Simulation summary

| formula | space group | case | observed | method | remark | result |
|---|---|---|---|---|---|---|
| Ge3C | R3m | - | - | GFN1-xTB (tight binding) | - | lowest zone-centre optic mode frequency (negative when imaginary) 62.95 cm-1 |
| cubic Laves phase ScAl$_{2}$ | - | - | - | PBE | - | density of states within about 0.2 eV of the Fermi energy 0.608 states/eV per atom |
| Cu3Au-type ScIr$_{3}$ | - | - | - | r²SCAN | doubtful | average electron speed at the Fermi level 4.189 10⁵ m/s |
| rhombohedral AuScSSe | No. 160 | - | - | SevenNet-l3i5 (machine-learned potential) | doubtful: it relaxed to a cell whose proportions differ from the given one's by over 8% | lowest zone-centre optic mode frequency (negative when imaginary) 60.04 cm-1 |
| tetragonal cadmium zinc sulfide (CdZnS$_{2}$) | No. 115 | lattice parameters set to CdZnSe$_{2}$ values | - | GW (G0W0@PBE) | - | calculated E$_{g}$ 1.86 eV |
| monoclinic magnesium cadmium oxide (Mg$_{5}$CdO$_{6}$) | No. 8 | lattice parameters set to Mg$_{5}$ZnO$_{6}$ values | - | PBEsol | - | average electron effective mass 0.34 mₑ |
| sellaite (magnesium difluoride) | - | -3.6% (001) biaxial strain | unstrained MgF2 (P42/mnm): refractive index = 1.34 (typical value), size of the birefringence = 0.012 (single crystal, green light, optically positive); unstrained MgF2 (rutile, P42/mnm): electronic permittivity = 1.9 | PBEsol | - | lowest zone-centre optic mode frequency (negative when imaginary) 37.50 cm-1; average ε$_{∞}$ 2.015; long-wavelength refractive index n$_{∞}$ averaged over polarisation directions 1.419; optical birefringence (extraordinary minus ordinary) 0.018 |
| tetragonal In$_{2}$PAs | No. 115 | -1% (001) biaxial strain | - | LDA | - | unit-cell edge length a 4.149 Å; c-axis length 11.95 Å; density 5.418 g/cm3; average nearest-neighbor distance ⟨d$_{NN}$⟩ 2.549 Å; shortest As–X distance (X in the first shell) 2.586 Å; longest As–X distance (X = first-shell neighbor) 2.586 Å |
| tetragonal TaNbCN | No. 123 | - | - | PBEsol | without LO-TO splitting | highest optical phonon frequency at Γ 573 cm-1 |
| HFeO2 | P-1 | at 2 GPa | HFeO2 (α (goethite), Pnma) at ambient pressure: ordered moment = 4 μB (for Fe) | PBEsol+U | - | maximum spin magnetic moment on a single atom 4.203 Bohr magnetons |
| A-type gadolinium(III) oxide | - | -1.5% strain applied along the [1-100] axis | - | HSE06+D3(BJ) | - | maximum spin magnetic moment on a single atom 6.841 Bohr magnetons |
| orthorhombic strontium zirconium tin oxide (Sr$_{3}$ZrSn$_{2}$O$_{9}$) | No. 65 | +1% (010) biaxial strain | - | PBEsol | - | unit-cell edge length a 5.827 Å; cell length b 17.19 Å; c-axis length 4.143 Å; density 5.887 g/cm3; average nearest-neighbor distance ⟨d$_{NN}$⟩ 2.200 Å; shortest Sr–X distance (X in the first shell) 2.790 Å |
| klockmannite copper monoselenide | - | +0.75% (0001) biaxial strain | - | PBEsol | - | density of states within about 0.4 eV of the Fermi energy 0.352 states/eV per atom |
| tetragonal thallium nickel tin telluride (Tl$_{2}$NiSnTe$_{4}$) | No. 121 | - | - | PBEsol | - | unit-cell edge length a 8.349 Å; c-axis length 6.458 Å; density 8.090 g/cm3; average nearest-neighbor distance ⟨d$_{NN}$⟩ 2.735 Å |
| CoNiCu | I4mm | - | - | SevenNet-0 (machine-learned potential) | - | enthalpy of formation 0.09 eV atom⁻¹ |
| InGa3O6 | Cm | -1% biaxial strain in the (010) plane | - | GFN1-xTB (tight binding) | - | volume per atom 11.7 A^3/atom |
| hcp Y | P63/mmc | at 4 GPa | Y (hcp, P63/mmc) at ambient pressure: density = 4.48 g/cm³ (293 K); Y (α, P63/mmc) at ambient pressure: a = 3.647, c = 5.731 Å | PBE | - | unit-cell edge length a 3.544 Å; c-axis length 5.536 Å; density 4.903 g/cm3; average nearest-neighbor distance ⟨d$_{NN}$⟩ 3.442 Å; shortest Y–X distance (X in the first shell) 3.442 Å; longest Y–X distance (X = first-shell neighbor) 3.544 Å |
| gallium(III) antimonide-I | - | -0.8% strain applied along the [001] axis | unstrained GaSb (F-43m): density = 5.6137 g/cm³ (single crystal, 298 K) | PBEsol | - | density 5.588 g/cm3; average nearest-neighbor distance ⟨d$_{NN}$⟩ 2.644 Å; shortest Ga–X distance (X in the first shell) 2.644 Å; longest Ga–X distance (X = first-shell neighbor) 2.644 Å; strain averaged over the two transverse directions 0.259 % |
| monoclinic SnSi$_{3}$O$_{8}$ | No. 12 | - | - | GLLB-SC | - | calculated E$_{g}$ (direct) 6.093 eV |
| ScGaN2 | P4/mmm | at 3 GPa | - | PBE | - | unit-cell edge length a 3.102 Å; c-axis length 4.420 Å; density 5.570 g/cm3; average nearest-neighbor distance ⟨d$_{NN}$⟩ 2.194 Å; shortest Ga–X distance (X in the first shell) 2.194 Å; longest Ga–X distance (X = first-shell neighbor) 2.210 Å |
| monoclinic Au$_{10}$SnBi intermetallic | No. 5 | -1.6% strain applied along the [100] axis | - | PBEsol | - | calculated E$_{g}$ 0.00 eV |
| cubic GeSi$_{7}$ | No. 215 | -1.2% (001) biaxial strain | - | PET-MAD-S 1.6 (machine-learned potential) | - | lowest zone-centre optic mode frequency (negative when imaginary) 134.5 cm-1 |
| tetragonal hafnium titanium sulfide (HfTiS$_{4}$) | No. 119 | - | - | r²SCAN | - | volume per atom 21.8 A^3/atom |
| HfTi3O8 | Cmmm | +3% biaxial strain in the (100) plane | - | r²SCAN | - | harmonic average of the effective mass of holes over crystal directions 2.164 mₑ; average in-plane stress (tensile positive) 15.54 GPa |